Calculated properties

1. NH4V3O8 (P21/m): r2SCAN+rVV10 density 3.08 g/cm³ [lab value: density = 3.03 g/cm³ (powder)]
2. BaPuO3 (Pnma): DFT-r2SCAN density 8.47 g/cm³ [lab value: BaPuO3 (perovskite type): density = 8.385 g/cm³ (X-ray cell volume)]
3. LaCoO3 (R-3c): r2SCAN+U density 7.32 g/cm³ [lab value: density = 7280 kg/m³ (298 K, from lattice constants)]
4. orthorhombic Na2YbWO4(PO4) (#73): DFT-r2SCAN density 5.08 g/cm³
5. tetragonal AlTi2O4 (#82): r2SCAN+U (remark: elastically unstable) density 4.20 g/cm³
6. hexagonal Sc5Ga3 (#193): DFT-r2SCAN density 4.29 g/cm³
7. orthorhombic RbTlF4 (#57): DFT-r2SCAN density 5.58 g/cm³ [lab value: RbTlF4 (Pca21): density = 5.77 g/cm³ (measured density)]
8. monoclinic CaMnTi(PO4)3 (#9): r2SCAN+U density 3.09 g/cm³
9. hexagonal Ag3Ni2O4 (#194): r2SCAN+U density 7.95 g/cm³
10. ZrCu (Cm): DFT-r2SCAN density 7.40 g/cm³ [lab value: ZrCu (amorphous, metallic glass): density = 7.33 g/cm³]
11. tetragonal C14H24FeKN8 (#87): r2SCAN+rVV10 density 1.48 g/cm³
12. monoclinic Ba2LaCo2TaO8 (#10): r2SCAN+U density 7.26 g/cm³
13. rhombohedral Y3Mg7Cu2 (#166): DFT-r2SCAN density 3.39 g/cm³
14. orthorhombic BaLaAuTe2Se (#63): r2SCAN+rVV10 density 7.12 g/cm³
15. cubic Ba4Bi3ScO12 (#229): DFT-r2SCAN density 7.45 g/cm³
16. orthorhombic BaCa2IrO5 (#71): DFT-r2SCAN density 6.50 g/cm³
17. orthorhombic Ga2SnS4 (#66): DFT-r2SCAN density 4.01 g/cm³
18. monoclinic Sr3CoPtO6 (#15): r2SCAN+U density 6.80 g/cm³
19. hexagonal AgS (#194): DFT-r2SCAN density 5.25 g/cm³
20. La3Pd7P4 (C2/m): DFT-r2SCAN density 8.20 g/cm³
21. orthorhombic RbFeS2 (#71): r2SCAN+rVV10 density 3.29 g/cm³ [lab value: RbFeS2 (C2/c): density = 3.21 g/cm³ (X-ray density, X-ray diffraction)]
22. orthorhombic Mg7Ag2Zn2 (#44): DFT-r2SCAN density 3.92 g/cm³
23. tetragonal Zn8Al (#139): DFT-r2SCAN density 6.96 g/cm³
24. monoclinic vanadium(III) fluoride (#15): r2SCAN+U density 3.57 g/cm³ [lab value: VF3 (R-3c): density = 3.363 g/cm³ (292 K)]